First-principles data

[r²SCAN] hexagonal LaIr6Ge6 in P6/mmm, hexagonal: resistivity–mean free path product along the worst axis = 61.3 ×10⁻¹⁶ Ω m²
[r²SCAN] orthorhombic NiSnGe in Pnma, orthorhombic: resistivity–mean free path product along the worst axis = 14.7 ×10⁻¹⁶ Ω m²
[r²SCAN] rhombohedral MgZrAs2 in R-3m, rhombohedral: resistivity–mean free path product along the worst axis = 50.5 ×10⁻¹⁶ Ω m²
[r²SCAN] hexagonal Ba2AuZnSn2 in P-6m2, hexagonal: resistivity–mean free path product along the worst axis = 354 ×10⁻¹⁶ Ω m²
[r²SCAN] hexagonal VRuAs in P-62m, hexagonal: resistivity–mean free path product along the worst axis = 37.1 ×10⁻¹⁶ Ω m²
[r²SCAN] orthorhombic La4Ni3Cu in Pmm2, orthorhombic: resistivity–mean free path product along the worst axis = 20.6 ×10⁻¹⁶ Ω m²
[r²SCAN] orthorhombic LaGaAl in Pnma, orthorhombic: resistivity–mean free path product along the worst axis = 38.1 ×10⁻¹⁶ Ω m²
[r2SCAN+rVV10] monoclinic Y6InSi2Te3 in C2/m, monoclinic: resistivity–mean free path product along the worst axis = 78.9 ×10⁻¹⁶ Ω m²
[r2SCAN+rVV10] monoclinic Sr3Rh2Sb4 in C2/m, monoclinic: resistivity–mean free path product along the worst axis = 126 ×10⁻¹⁶ Ω m²
[r²SCAN] tetragonal ScPd12Sn3 in P4/mmm, tetragonal: resistivity–mean free path product along the worst axis = 65.3 ×10⁻¹⁶ Ω m²
[r²SCAN] orthorhombic La2AuGe3 in Fmmm, orthorhombic: resistivity–mean free path product along the worst axis = 39.1 ×10⁻¹⁶ Ω m²
[r²SCAN] tetragonal WNi4Pd3 in I4/mmm, tetragonal: resistivity–mean free path product along the worst axis = 15.6 ×10⁻¹⁶ Ω m²
[r²SCAN] tetragonal Sr2CaRh4Sn3 in P-4m2, tetragonal: resistivity–mean free path product along the worst axis = 28.9 ×10⁻¹⁶ Ω m²
[r²SCAN] orthorhombic V12FeSn3 in Pmmm, orthorhombic: resistivity–mean free path product along the worst axis = 21.6 ×10⁻¹⁶ Ω m², spin polarization of the current = -16 %
[r²SCAN] hexagonal Sc3RuAl3Si2 in P-62m, hexagonal: resistivity–mean free path product along the worst axis = 49.7 ×10⁻¹⁶ Ω m²
[r²SCAN] V12P7 in P-6: resistivity–mean free path product along the worst axis = 53.5 ×10⁻¹⁶ Ω m²